Simulation summary

Ge dangling bond (backed by two Si and one Ge) with N in place of the Ge near the interface of SiO2 on relaxed Si0.5Ge0.5(001), d_int = 1.4 Å (in Si0.5Ge0.5, from interface #1)
functional: r2SCAN
remark: one site in one model; not checked against measurements
passivation reaction energy (negative if exothermic) exchanging atoms with N2 molecules and Ge (Fermi level at mid-gap of Si0.5Ge0.5): -0.66 eV

a Ge dangling bond (backed by two Si and one Ge) with N in place of the Ge near the interface of SiO2 on relaxed Si0.75Ge0.25(001), 0.9 Å into the Si0.75Ge0.25 from interface 1
functional: r2SCAN
remark: one site in one model; not checked against measurements
passivation reaction energy (negative if exothermic) exchanging atoms with N2 molecules and Ge (Fermi level at mid-gap of Si0.75Ge0.25): -0.61 eV